- a 6-layer stack of WSe2 in AbA BcB CaC BcB CaC AbA stacking, sites lettered from the bottom, anions in capitals: r2SCAN+rVV10 (remark: not checked against measurements) CBM weight on layer 5 from the bottom 12 %, CBM weight on layer 6 from the bottom 2 %
- a 6-layer stack of WS2 in AbA CaC AbA BcB CaC AbA stacking, sites lettered from the bottom, anions in capitals: rev-vdW-DF2 with spin-orbit coupling (remark: not checked against measurements) CBM weight on layer 5 from the bottom 2 %, CBM weight on layer 6 from the bottom 0.00 %